## SrCa$_2$SnTe$_4$ (P2/m)
r2SCAN+rVV10 results
electrons per atom (filled shells, Sn 5s): 1.9
band centre from the valence band top (filled shells, Sn 5s): -5.45 eV
electrons per atom (filled shells, Sn 5p): 1.8
electrons per atom (filled shells, Te 5s): 1.8
band centre from the valence band top (filled shells, Te 5s): -10.32 eV
electrons per atom (filled shells, Te 5p): 5.1

## Sc$_4$Rh$_7$Ge$_6$ (Im$\bar{3}$m)
r²SCAN results
electrons per atom (filled shells, Sc 3d): 1.8
band centre from the Fermi level (filled shells, Sc 3d): -2.56 eV
electrons per atom (filled shells, Rh 4d): 8.3
band centre from the Fermi level (filled shells, Rh 4d): -2.82 eV
electrons per atom (filled shells, Ge 4s): 1.4
band centre from the Fermi level (filled shells, Ge 4s): -9.22 eV